Calculated properties

| Formula | Symmetry | System | Method | Remark | a$_{iso}$(¹⁷O) [MHz] | Anisotropic ¹⁷O hyperfine coupling constant b (A∥ = a + 2b) [MHz] | eQV_zz/h at the ¹⁷O nucleus [MHz] | EFG asymmetry parameter η | Spin-up minus spin-down electron count in the atom's Voronoi cell [electrons] | net s-electron spin within the atom's projector augmented-wave sphere [electrons] |
|---|---|---|---|---|---|---|---|---|---|---|
| monoclinic HfO2 | P21/c | Mg on Hf's site next to S on O's site, charge +1, spin 1/2, on the O site with 3 Hf at a mean 2.08 Å, about C1 symmetry, nucleus: O with 3 Hf at 2.06 to 2.16 Å, 2.57 Å from the atom with the most spin | DFT-HSE06 | this charge is never the stable one | -27.2 | -14.4 | 1.23 | 0.57 | 0.088 | 0.004 |